Computed values

DFT-HSE06 gives a substitutional Se impurity at the Br site (Se_Br) in a sheet of LaBrI2 (1 out of 8) a unit-cell edge length a of 4.375 angstrom, a b-axis lattice constant of 9.950 angstrom, a z_max − z_min of the atomic positions of 4.183 angstrom, an average distance from the dopant site to its 2 nearest neighbors of 2.967 angstrom and a relative change in area per atom of -0.311 %. optB88-vdW predicts that a substitutional Bi impurity at the Sn site (Bi_Sn) in SnNbS2Se2 [#164] (1 out of 4) (remark: doubtful: it includes the strain energy of another functional's geometry) has a ΔE_sub of 0.97 eV.